| Formula | Space group | System | Functional | Net p spin on the atom (in its PAW sphere) [electrons] |
|---|---|---|---|---|
| α-quartz SiO2 | P3221, no. 154 | P_O defect, charge 0, spin 1/2, about C1 symmetry, nucleus: O with 2 Si at 1.61 Å, 2.97 Å from the atom with the most spin | DFT-HSE06 | 0.009 |
| monoclinic HfO2 | - | Ru_Hf defect, charge +2, spin 1, about C1 symmetry, nucleus: O with 1 Ru at 2.02 Å and 3 Hf at 2.19 to 2.31 Å, 2.02 Å from the atom with the most spin | DFT-HSE06 | 0.028 |